r²SCAN+rVV10 predicts that rutile CoF₂ (ε_biax = +1.6% in the (001) plane) has a net magnetic moment μ of 1.00 μB per atom.